Within r²SCAN, PbTiSe₃ (Amm2) is found to have a hole mass (harmonic mean over directions) of 0.724 m_e.